compound, symmetry, functional, result
SbAs3Te6, P21/m, r2SCAN+rVV10, magnetization M 0.00 μB/atom
NaAg2Cu2Fe5Se10, P2, HSE, computed electronic band gap 1.65 eV
ZrTi3Nb2Mn12, P-62m, r²SCAN, bulk elastic modulus 92 GPa
Ca3Ag4Si3, Pmc2_1, r²SCAN, V/N 21.6 Å^3/atom